DFT results

atomic Cl adsorbed on bare Cu(100), coverage 0.99 per nm² by r²SCAN+rVV10 -> shortest adsorbate–surface Cl–Cu distance 2.45 Å